At the PBEsol on HSE06 geometries level, a vacancy on the Ga sublattice neighboring an O substitutional on As (V_{Ga}–O_{As}) in zinc-blende GaAs [F4̄3m] (charge -1, spin 1/2, about Cs symmetry, nucleus: As with 4 Ga at 2.45 to 2.50 Å, 4.17 Å from the atom with the most spin, mean of 2 alike) (remark: the isotropic part lacks core polarization; in a test radical the isotropic part was over 25% off the all-electron value) shows an isotropic part of the ⁷⁵As hyperfine interaction of 15.9 MHz and an axial component T of the As-75 hyperfine tensor (A∥ = a_iso + 2T) of 14.2 MHz.